PBEsol run on wurtzite-derived beryllium silicon nitride, -1.6% [010] uniaxial strain finished: total (electronic + ionic) dielectric constant = 8.6
r²SCAN+SOC run on Ru2TaVO8 (Imm2, #44), (010) plane strained biaxially by +2.4%, remaining dimensions unchanged finished: D(E) averaged from about 0.4 eV below to about 0.4 eV above E_F = 0.449 states/eV per atom